crystal  symmetry  case  method  remark  result
spinel Mg$_{2}$GeO$_{4}$  -  gadolinium substituting for magnesium (Gd$_\text{Mg}$)  r2SCAN with HSE06 band edges  further charges may be stable  number of unpaired spins in the +1 charge state (4f electrons not counted) 0.00; number of unpaired spins in the 0 charge state (4f electrons not counted) 1
cubic DyNiBi  F-43m  dysprosium-site vacancy (V$_\text{Dy}$)  r2SCAN with HSE06 band edges  further charges may be stable  number of unpaired spins in the -2 charge state (4f electrons not counted) 1; number of unpaired spins in the -3 charge state (4f electrons not counted) 0.00
orthorhombic MgCrO$_{4}$  Cmcm  terbium substituting for magnesium (Tb$_\text{Mg}$)  r2SCAN with HSE06 band edges  further charges may be stable  number of unpaired spins in the +1 charge state (4f electrons not counted) 0.00; number of unpaired spins in the 0 charge state (4f electrons not counted) 1
orthorhombic Tm$_{3}$B$_{5}$O$_{12}$  Pmna  interstitial thulium (Tm$_\text{i}$)  r2SCAN with HSE06 band edges  -  number of unpaired spins in the +3 charge state (4f electrons not counted) 0.00; number of unpaired spins in the +2 charge state (4f electrons not counted) 1; number of unpaired spins in the +1 charge state (4f electrons not counted) 2; number of unpaired spins in the 0 charge state (4f electrons not counted) 3; number of unpaired spins in the -1 charge state (4f electrons not counted) 2
Ra2In2O5  Ima2  Dy on In's site, site 4a at 0 0 0.5  r2SCAN with HSE06 band edges  Its formation energy is below zero at every Fermi level, so either the crystal takes up this defect in bulk, or a competing phase that would limit it isn't listed  number of unpaired spins in the +1 charge state (4f electrons not counted) 1; number of unpaired spins in the 0 charge state (4f electrons not counted) 0.00
tetragonal SrMg$_{3}$TiN$_{4}$  I4$_{1}$/a  holmium substituting for strontium (Ho$_\text{Sr}$)  r2SCAN with HSE06 band edges  further charges may be stable  number of unpaired spins in the +1 charge state (4f electrons not counted) 0.00; number of unpaired spins in the 0 charge state (4f electrons not counted) 1
SrZn2(AsO4)2  P21/c  Tm on Sr's site  r2SCAN with HSE06 band edges  -  number of unpaired spins in the +1 charge state (4f electrons not counted) 0.00; number of unpaired spins in the 0 charge state (4f electrons not counted) 1; number of unpaired spins in the -1 charge state (4f electrons not counted) 0.00
Sm(SeO3)Cl  Pnma  Ce on Sm's site  r2SCAN with HSE06 band edges  -  number of unpaired spins in the +1 charge state (4f electrons not counted) 0.00; number of unpaired spins in the 0 charge state (4f electrons not counted) 1; number of unpaired spins in the -2 charge state (4f electrons not counted) 1; number of unpaired spins in the -3 charge state (4f electrons not counted) 0.00